formula; space group; case; method; remark; result
amorphous In-Zn-O with In:Zn = 2:1; -; "H atom (neighbours In at 1.88 Å (which has 5 O), In at 2.11 Å (5 O); nearest O at 2.73 and 2.87 Å) at an O vacancy holding one H (charge +1; as H on metal; the missing O was bonded to 3 In and 1 Zn; nearest metals In at 2.1 Å, In at 2.2 Å, In at 2.5 Å, Zn at 2.7 Å and In at 3.6 Å)"; LAK on r2SCAN geometries; "such values missed their lab check, which had only other elements; a learned potential made the glass; includes a lasting rearrangement of the glass"; "quadrupole coupling C_Q of ²H 0.051 MHz; field-gradient asymmetry η 0.05"
the aqueous cleavage of the Si-Ge bond of SiH(GeH3)2-GeH3 (a cluster model of SiGe) by acid hydrolysis with H3O⁺; -; 3 further explicit waters, etchant at 1 mol/L, direct path with no adduct; LC-ωPBE-D3(BJ)/SMD//B3LYP-D4; "this method missed its lab check; probably too high, as the hydronium must stay beside the bond"; "Gibbs energy of the reactant complex relative to the separated reactants (25 °C) 32.9 kJ/mol; Gibbs energy of the transition state relative to the separated reactants (Si-O forms, Si-Ge breaks and 2 H transfers, 25 °C) 183.9 kJ/mol; Gibbs energy of the product complex relative to the separated reactants (25 °C) 1.6 kJ/mol"
Ge vacancy defect near the (001) Ge/SiO₂ interface; -; 4.9 Å into the Ge from interface 1, at a site bonded to 4 Ge; HSE06 hybrid DFT; "one site in one model; not converged with the cell's size; this method missed its lab check"; "vertical level above valence band of Ge (charge 0 to -1) 0.19 eV; relaxation energy after the vertical transition (charge 0 to -1) 0.14 eV; vertical level above valence band of Ge (charge -1 to 0) -0.03 eV; relaxation energy after the vertical transition (charge -1 to 0) 0.08 eV; mass-weighted displacement ΔQ between the charge states (0/-1) 3.0 amu^½ Å"
CoH(PF₃)₄* → CoH(PF₃)₃* + PF₃* on Co(0001); -; -; harmonic transition-state theory on r2SCAN+rVV10//rev-vdW-DF2; "the same calculation in rev-vdW-DF2 missed its lab check on barriers; it probably has a faster way to split; the saddle is mainly another motion than the bond's breaking"; "log10 of the forward rate constant in s⁻¹ (200 °C) 7.1; log10 of the forward rate constant in s⁻¹ (300 °C) 7.9; log10 of the forward rate constant in s⁻¹ (400 °C) 8.6; log10 of the backward rate constant in s⁻¹ (300 °C, per site at unit coverages) -12.9; log10 of the reaction probability per collision from the gas (300 °C) -3.4"
intermediate on the aqueous Br₂ oxidation pathway for the In-Sb bond of the InCl₂(H₂O)-SbH₂ cluster representing InSb; -; "3 further explicit waters, etchant at 1 mol/L, multistep oxidation; at this point: with the bond whole and no new group other than water on the metal after the oxidant has split"; B3LYP-D4/C-PCM; -; In-Sb distance (bond to the leaving group) 3.124 Å
cubic diamond (C); -; complex formed by the H interstitial and substitutional Be, charge 0, spin 1/2, about Cs symmetry, nucleus: C with 3 C at 1.50 to 1.51 Å, 1 H at 1.65 Å and 1 Be at 1.80 Å, with the most spin; HSE06 hybrid DFT; probably depends on the cell's size; "isotropic ¹³C hyperfine coupling a 61.0 MHz; axial ¹³C hyperfine coupling b (A∥ = a + 2b) 35.5 MHz; net spin on the atom (in its Voronoi cell) 0.273 electrons; net s spin on the atom (in its PAW sphere) 0.015 electrons; net p spin on the atom (in its PAW sphere) 0.191 electrons"
aqueous cleavage of the Si-O bond of SiH2(SiH3)-OH (a cluster model of silicon) by acid hydrolysis with H3O⁺; -; 3 added explicit waters, c(etchant) = 1 mol/L, along the associative path; r2SCAN-D4/SMD//B3LYP-D4; "this method missed its lab check; the change with temperature is unreliable; probably too high, as the hydronium must stay beside the bond"; "log10 of the Eyring rate per bond in s⁻¹ (80 °C, 1 mol/L of etchant) 4.2; log10 of the Eyring rate per bond in s⁻¹ (160 °C, 1 mol/L of etchant) 4.3"
CoCp2 adsorbed on θ-TaN(0001), with a full layer of NH in the places of the next N; -; coverage 1.12 per nm², intact; r2SCAN+rVV10; "the program warned about an electronic state; an idealized termination"; "deformation energy of the surface 0.00 eV; deformation energy of the adsorbate 0.00 eV; interaction energy of the deformed adsorbate and surface -0.63 eV; nonlocal dispersion term of the adsorption energy -0.49 eV"
orthorhombic Pca2₁ Hf₀.₅Zr₀.₅O₂; -; in-plane cell vectors of the polar phase's (101) plane scaled by -1% biaxial strain, own orientation of lowest energy, one special quasi-random Hf₁₆Zr₁₆O₆₄ cell; HSE06 on r2SCAN+rVV10 geometries; not checked against measurements; calculated band gap 5.74 eV
reaction Si₃H₈* → SiH₃SiH₂SiH₂* + H* on Si-terminated tetragonal WSi₂(112) precovered with 9.6 CO per nm²; -; 1.24 nm² surface supercell; optB88-vdW//rev-vdW-DF2; "the same calculation in rev-vdW-DF2 missed its lab check on clean surfaces' barriers; the layer has a lower arrangement that the search missed; the surface itself rearranges; counts from the reactant's rearranged layer; the top may be too high, as its layer is in a higher form than the reactant's; the search may have missed a lower arrangement of the layer; may include a further rebuilding of the surface; the layer is metastable; only an estimate, as no saddle converged; the top lies below the separated reactants or products"; energy of the transition state relative to the gas-phase reactant 0.75 eV
CH₃C(CH₂)O* dissociation to CH₂C(CH₂)O* + H* at the (111) surface of platinum; -; -; rev-vdW-DF2; not checked against measurements; reaction energy (each species adsorbed separately) -0.22 eV
Ru at the Σ17 (410)[001] symmetric tilt grain boundary in fcc Cu; -; substituting for Cu, 3.79 solute atoms per nm²; r2SCAN + Landauer transport; "this method missed its lab check on pure metals' clean boundaries; what a magnetic solute adds depends strongly on the functional; the functionals differ on the solute's moment; may not be converged"; "specific resistance of one spin channel alone (spin up) 0.519 fΩ m²; specific resistance of one spin channel alone (spin down) 1.39 fΩ m²"
solution-phase equilibrium [Fe(CH₂N₅)(H₂O)₅]⁺ ⇄ [Fe(CH₂N₅)(OH)(H₂O)₄] + H⁺ (solvent: water); -; ligand, in any protonation state: 5-aminotetrazolate; LC-ωPBE-D3(BJ)/SMD//B3LYP-D4 with no outer waters and a literature proton hydration energy; "the same calculation in ωB97M-V/SMD missed its lab check; the method's mean absolute error on like measurements is 4.1 log units"; pKa at 25 °C 11.3
a Si vacancy near the interface of SiO2 on the polar faces of 4H-SiC (model 3); -; 0.6 Å into the 4H-SiC from interface 1, the Si face, (0001), of 4H-SiC against SiO2, at a site bonded to 3 C + 1 O; HISS; "one site in one model; the defect moves or rebonds away from this site; includes a wider rearrangement of the stack; the same calculation in HSE06 missed its lab check"; effective correlation energy U (charge -1) -0.37 eV
SiC; P6₃mc; Li_i at the 90° C-core Shockley partial in the basal plane, 4H polytype, Burgers vector 1/3⟨1-100⟩, line along ⟨11-20⟩, glide plane (0001), core structure: glide set, with the single-period reconstruction, one defect per 12.3 Å of line; HSE06 on r2SCAN geometries; "the same calculation in r2SCAN missed its lab check in Si; the clean core has a lower form, which was corrected for"; binding energy to the dislocation (positive if they attract, charge +1) 0.83 eV
Se substituted for the threefold-coordinated N of a dangling bond backed by three Ga, near the Al₂O₃/GaN(0001) interface; -; N-face GaN(0001̄)/Al₂O₃, interface no. 2, 1.2 Å on the GaN side; HSE06 hybrid DFT; "one site in one model; shallow levels aren't counted"; stable charge across the gap of GaN 0.00 e